DFT results

With LAK on r2SCAN geometries, we obtain for an O atom (bonded to 2 In, 1 Ga and 1 Zn; 2.63 Å from the defect) at interstitial H (charge -1; as H on metal; nearest metals In at 2.1 Å, In at 2.1 Å, Zn at 2.7 Å, Ga at 2.7 Å and In at 2.7 Å) in a-InGaZnO4 (remark: such values missed their lab check; a learned potential made the glass; usually not the lowest form at this charge) a nuclear quadrupole coupling constant C_Q of ¹⁷O of 4.17 MHz.